Formula & Space group & Case & Functional & Remark & Density of states within about 0.4 eV of the Fermi level [states/eV per atom] \\
\hline
Y₂Pt₅Cu₅ & Pmmm & neutral Pt vacancy (VPt) (next to 4 Cu, 5 Pt and 3 Y), simulation box of 24 atoms & DFT-LDA & - & 0.376 \\
Ca₂ScPt₇P₃ & I-4m2 & - & BEEF-vdW & - & 0.324 \\
Ta3Nb2Au & P4/mmm & neutral He interstitial, 24-atom cell & HSE & - & 0.686 \\
IrWO₅ & Amm2 & N replacing O (NO) (next to 2 W), N doping level: 10% & v2-sregTM & - & 0.205 \\
Ba₈Rh₃Ag & R-3m & neutral Ba vacancy (VBa) (next to 1 Ag and 2 Rh), simulation box of 24 atoms & BEEF-vdW & - & 0.704 \\
RhNi & I4₁/amd & - & r²SCAN & - & 1.561 \\
ZrAgZn₂ & P4/mmm & Na replacing Zr (NaZr), 1 out of 8 & GGA-PBEsol & doubtful: the average over energy may be far from the value at the Fermi level itself, and can even change the other way & 0.519 \\
Ga₂Mg₃Bi₃ & Fmmm & - & BEEF-vdW & doubtful & 0.396 \\